Compound & Symmetry & System & Theory & Result & measured \\
\hline
Ag2Al2Te3S & C2 & - & r2SCAN+rVV10 & volumetric mass density 5.14 g/cm3; decomposition energy (negative if stable) 37 meV atom⁻¹; cohesive energy E$_c$ 3.55 eV/atom & - \\
Cs1 Cu3 Dy2 S5 & Cmcm, #63 & - & r2SCAN+rVV10 & volumetric mass density 5.89 g/cm3; decomposition energy (negative if stable) -7 meV atom⁻¹ & - \\
La2NiIrO6 & P21/c & - & r2SCAN+U & volumetric mass density 8.34 g/cm3; decomposition energy (negative if stable) -4 meV atom⁻¹ & - \\
PaC & Fm-3m & - & r2SCAN & volumetric mass density 12.27 g/cm3; decomposition energy (negative if stable) -52 meV atom⁻¹; cohesive energy E$_c$ 7.57 eV/atom; Fermi-level density of states 0.77 per eV per atom & - \\
Fe1 Mg3 O4 & I4/mcm, #140 & - & r2SCAN+U & volumetric mass density 4.18 g/cm3 & - \\
P1 Sr1 & P$\bar{6}$2m, #189 & - & r2SCAN+rVV10 & volumetric mass density 3.50 g/cm3; decomposition energy (negative if stable) -19 meV atom⁻¹; cohesive energy E$_c$ 4.01 eV/atom & - \\
CaZrAs2 & R-3m & - & r2SCAN & volumetric mass density 5.06 g/cm3; decomposition energy (negative if stable) -98 meV atom⁻¹; Fermi-level density of states 0.12 per eV per atom & - \\
Li1 O3 Pb1 Rb1 & P2$_1$/m, #11 & - & r2SCAN+rVV10 & volumetric mass density 6.28 g/cm3; cohesive energy E$_c$ 3.78 eV/atom & - \\
Ni1 Sn6 Tm2 & Cmmm, #65 & - & r2SCAN+rVV10 & volumetric mass density 8.82 g/cm3; decomposition energy (negative if stable) -15 meV atom⁻¹; Fermi-level density of states 0.30 per eV per atom & - \\
Bi2 Hg1 Sn1 & Pmmn, #59 & - & r2SCAN+rVV10 & volumetric mass density 10.53 g/cm3; decomposition energy (negative if stable) 95 meV atom⁻¹; cohesive energy E$_c$ 2.23 eV/atom; Fermi-level density of states 0.43 per eV per atom & - \\
Ag1 As2 Mn1 O7 & C2, #5 & - & r2SCAN+U & volumetric mass density 5.10 g/cm3 & - \\
S1 Sn4 Te3 & P2/c, #13 & - & r2SCAN+rVV10 & volumetric mass density 6.05 g/cm3; decomposition energy (negative if stable) 47 meV atom⁻¹; cohesive energy E$_c$ 3.35 eV/atom; Fermi-level density of states 0.01 per eV per atom & - \\
Na2CrF4 & P21/c & - & r2SCAN+U & volumetric mass density 3.27 g/cm3; decomposition energy (negative if stable) 68 meV atom⁻¹ & - \\
O6 Sn1 Ti2 & P$\bar{3}$1m, #162 & NM calculation & r2SCAN & volumetric mass density 5.32 g/cm3; cohesive energy E$_c$ 6.09 eV/atom & - \\
CuZn2GaS4 & I-42m & - & r2SCAN+rVV10 & volumetric mass density 4.32 g/cm3; decomposition energy (negative if stable) 3 meV atom⁻¹; cohesive energy E$_c$ 3.69 eV/atom & - \\
Ga3 Mn5 & P4/mmm, #123 & - & r2SCAN & volumetric mass density 7.15 g/cm3; decomposition energy (negative if stable) 12 meV atom⁻¹; cohesive energy E$_c$ 3.27 eV/atom; Fermi-level density of states 0.55 per eV per atom & - \\
As1 Sc1 Ti1 & P4/nmm, #129 & - & r2SCAN & volumetric mass density 5.20 g/cm3; decomposition energy (negative if stable) -57 meV atom⁻¹; cohesive energy E$_c$ 4.98 eV/atom; Fermi-level density of states 0.78 per eV per atom & - \\
Ba(BrO$_3$)$_2$·H$_2$O & C2/c, #15 & - & r2SCAN & volumetric mass density 3.95 g/cm3; decomposition energy (negative if stable) 98 meV atom⁻¹; cohesive energy E$_c$ 3.26 eV/atom & density 3.99 g/cm³ (291 K) \\
Ca1 Ir2 Zr2 & I4/mmm, #139 & - & r2SCAN & volumetric mass density 8.99 g/cm3; decomposition energy (negative if stable) 2 meV atom⁻¹; cohesive energy E$_c$ 6.32 eV/atom; Fermi-level density of states 0.70 per eV per atom & - \\
Li2 Mn3 O7 & P$\bar{1}$, #2 & - & r2SCAN & volumetric mass density 4.12 g/cm3; decomposition energy (negative if stable) 17 meV atom⁻¹; cohesive energy E$_c$ 4.86 eV/atom & - \\
Mg1 P2 Pd3 & C2/m, #12 & - & r2SCAN & volumetric mass density 7.06 g/cm3; decomposition energy (negative if stable) 85 meV atom⁻¹; cohesive energy E$_c$ 4.01 eV/atom; Fermi-level density of states 0.42 per eV per atom & - \\
Ta2MoRe & Fm-3m & - & r2SCAN & volumetric mass density 16.31 g/cm3; decomposition energy (negative if stable) -16 meV atom⁻¹; cohesive energy E$_c$ 7.66 eV/atom; Fermi-level density of states 0.46 per eV per atom & - \\
InBi & Fm-3m & - & r2SCAN+rVV10 & volumetric mass density 8.94 g/cm3; decomposition energy (negative if stable) 60 meV atom⁻¹; cohesive energy E$_c$ 2.58 eV/atom; Fermi-level density of states 0.61 per eV per atom & - \\
K2NaAlAs2 & Ibam & - & r2SCAN & volumetric mass density 2.84 g/cm3; decomposition energy (negative if stable) -62 meV atom⁻¹; cohesive energy E$_c$ 2.75 eV/atom & density 2.85 g/cm³ (orthorhombic, X-ray density) \\
monoclinic NiCo$_2$Se$_4$ & C2/m, #12 & - & r2SCAN & volumetric mass density 7.00 g/cm3; decomposition energy (negative if stable) 53 meV atom⁻¹; cohesive energy E$_c$ 3.77 eV/atom; Fermi-level density of states 0.33 per eV per atom & - \\
Ba3CaP2Cl2 & Cm & - & r2SCAN+rVV10 & volumetric mass density 3.75 g/cm3; decomposition energy (negative if stable) 31 meV atom⁻¹; cohesive energy E$_c$ 4.29 eV/atom & - \\
Ba10Gd2Y3Cu15O35 & P2/m & - & r2SCAN & volumetric mass density 6.67 g/cm3; decomposition energy (negative if stable) 9 meV atom⁻¹; cohesive energy E$_c$ 5.10 eV/atom; Fermi-level density of states 0.16 per eV per atom & - \\
Mo2 O4 Sr1 & I4$_1$/amd, #141 & - & r2SCAN+U & volumetric mass density 5.64 g/cm3; decomposition energy (negative if stable) 46 meV atom⁻¹ & - \\
ThRu2 & Fd-3m & no spin & r2SCAN & volumetric mass density 12.97 g/cm3; cohesive energy E$_c$ 6.48 eV/atom; Fermi-level density of states 1.334 per eV per atom & - \\
Al8 Fe4 Y1 & I4/mmm, #139 & - & r2SCAN & volumetric mass density 4.62 g/cm3; decomposition energy (negative if stable) -28 meV atom⁻¹; cohesive energy E$_c$ 4.34 eV/atom; Fermi-level density of states 0.48 per eV per atom & - \\
wurtzite BeO & P63mc & - & r2SCAN & volumetric mass density 3.03 g/cm3; decomposition energy (negative if stable) -2964 meV atom⁻¹; cohesive energy E$_c$ 6.30 eV/atom & density 3000 kg/m³ (300 K), cohesive energy 6.07 eV per atom \\
NaCaIrH6 & F-43m & - & r2SCAN & volumetric mass density 4.70 g/cm3; decomposition energy (negative if stable) -59 meV atom⁻¹; cohesive energy E$_c$ 3.35 eV/atom & - \\